First-principles data

With r²SCAN, we obtain for an Ag atom occupying a Ga lattice site in rhombohedral perovskite lanthanum gallate (substitution level 1/8) a theoretical width of the largest electronic gap close to EF of 2.762 eV and a theoretical electronic gap between occupied and empty levels of 0.800 eV. As measured, undoped LaGaO3 (orthorhombic perovskite, Pnma) has a band gap of 4.4 eV.

Calculations on neutral Xe in an interstitial position in F6LiRu [No. 149] (calculated in a cell of 24 atoms) with GGA-PBEsol (remark: doubtful) yield a theoretical width of the largest electronic gap close to EF of 0.268 eV.

Calculations on Bi3SbSc2Te9 [No. 1] with r²SCAN+D3(BJ)-ATM yield a theoretical width of the largest electronic gap close to EF of 1.117 eV and a theoretical electronic gap between occupied and empty levels of 1.117 eV.

With HISS, we obtain for Mg5Zn3O8 [F222] a theoretical width of the largest electronic gap close to EF of 5.699 eV and a theoretical electronic gap between occupied and empty levels of 5.699 eV.